Simulation summary

According to r2SCAN, Sc4Ni2AlGe4 (scandium nickel aluminum germanide) [C2/m, #12] has an electrons per atom (filled shells, Sc 3d) of 1.9, a band centre from the Fermi level (filled shells, Sc 3d) of -2.10 eV, an electrons per atom (filled shells, Ni 3d) of 8.9, a band centre from the Fermi level (filled shells, Ni 3d) of -2.04 eV, an electrons per atom (filled shells, Al 3p) of 2.3 and a band centre from the Fermi level (filled shells, Al 3p) of -3.55 eV.